formula	case	functional	remark	quadrupole coupling C_Q of ¹¹⁵In [MHz]
amorphous InGaZnO4 quenched at 3 K/ps	In atom (bonded to 5 O; 3.28 Å from the defect) at an O vacancy holding two H (charge +2; as one H on metal and a hydroxyl; the missing O was bonded to 3 In and 1 Zn; nearest metals In at 2.1 Å, In at 2.1 Å, In at 2.6 Å, Zn at 2.7 Å and Ga at 3.2 Å)	HSE06 on r2SCAN geometries	such values missed their lab check, which had only other elements; a learned potential made the glass	-137